According to PBEsol, tetragonal RuTa3 (P4/mmm) has a cell volume per atom of 16.5 Å3/atom. According to HSE06, trigonal Ag2BaSeTe (P3m1) has a calculated band-gap energy of 1.35 eV.